Computed values

- TiSTe (space group P3m1, no. 156), +1.2% biaxial strain in the (0001) plane: HSE06+D3(BJ) theoretical energy gap 0.00 eV
- Ga3As2Sb (space group Immm, no. 71): hybrid DFT (HSE06) DOS within ~0.2 eV of E_F 0.428 states/eV per atom
- PtPd3Ni2Si3 (space group Amm2, no. 38), +1.5% biaxial strain in the (001) plane, other dimensions held: DFT (PBEsol) DOS within ~0.2 eV of E_F 0.250 states/eV per atom, ΔE vs. the undeformed cell 7.134 meV per atom, average in-plane stress (tensile positive) 6.176 GPa
- CuNCO (space group Cm, no. 8): r²SCAN+rVV10 formation energy from the elements -0.30 eV per atom
- Pd5AuAgIn5 (space group Cm, no. 8): SG4 DOS within ~0.4 eV of E_F 0.361 states/eV per atom
- ZnGaAlS4 (space group I-4, no. 82), at 1 GPa: optB88-vdW direction-averaged hole mass m_h (harmonic mean) 0.743 m0
- GeSnSSe3 (space group Cm): r²SCAN+rVV10 electron band mass 0.38 m0
- RbKCu2H4 (space group F-43m, no. 216): r²SCAN-L direction-averaged hole mass m_h (harmonic mean) 0.713 m0
- Sc2SbS (space group R-3m): GAM cell volume per atom 21.5 Å³ per atom
- MgPt2Ni (space group P4/mmm), no spin: hybrid DFT (HSE06) theoretical energy gap 0.00 eV
- Cu4Al3 (space group Immm, no. 71): hybrid DFT (HSE06) (remark: doubtful: it relaxed to a cell whose proportions differ from the given one's by over 8%) cell volume per atom 13.1 Å³ per atom
- Cu4InGaAl2S8 (space group Amm2, no. 38): DFT (PBEsol) direction-averaged hole mass m_h (harmonic mean) 0.397 m0